amorphous Si53Mg39B8 oxynitride with 15% N by r²SCAN+rVV10 (remark: a learned potential made the glass) -> phonon heat capacity Cv(100 K) in the harmonic approximation 0.266 kJ/(kg K), phonon heat capacity Cv(150 K) in the harmonic approximation 0.437 kJ/(kg K), phonon heat capacity Cv(200 K) in the harmonic approximation 0.581 kJ/(kg K), phonon heat capacity Cv(250 K) in the harmonic approximation 0.698 kJ/(kg K), phonon heat capacity Cv(300 K) in the harmonic approximation 0.793 kJ/(kg K), phonon heat capacity Cv(400 K) in the harmonic approximation 0.933 kJ/(kg K)
amorphous Al₂₆.₉La₁₇.₉O₃₀.₉N₂₄.₃ by r²SCAN with HSE06's shift (remark: a learned potential made the glass) -> computed Eg (Tauc) 3.833 eV, index of refraction at 633 nm 2.104
amorphous (Ti₀.₉₂Hf₀.₀₈)O₂ by r²SCAN+rVV10 (remark: a learned potential made the glass) -> volumetric mass density 4.39 g/cc
amorphous Si-Zn-O (cation ratio Si:Zn = 68:32) by r²SCAN+rVV10 (remark: a learned potential made the glass) -> average BEC of O -1.67 e, average BEC of Si 3.18 e, average BEC of Zn 1.99 e
amorphous (In₀.₅₉Ga₀.₂₂Al₀.₁₉)₂O₃ by r²SCAN+rVV10 (remark: a learned potential made the glass) -> ion-clamped dielectric constant 3.91, total static dielectric constant 12.7
amorphous Fe65Zr15B11C9 by r2SCAN meta-GGA (remark: a learned potential made the glass; this method failed its lab check) -> lattice thermal conductivity at 300 K 0.76 W/mK
amorphous Bi58Nb42 oxide by r²SCAN+rVV10 (remark: a learned potential made the glass) -> ion-clamped dielectric constant 4.95, total static dielectric constant 32.6
amorphous B63H18N12C7 at 1.759 g/cm³ by r²SCAN+rVV10 (remark: a learned potential made the glass) -> κ_min (Cahill-Pohl, 300 K) 1.8 W/mK, glass-limit thermal conductivity from Cahill's formula for T ≫ ΘD 2.9 W/mK, longitudinal wave velocity 10.2 km/s, transverse sound velocity vt 6.11 km/s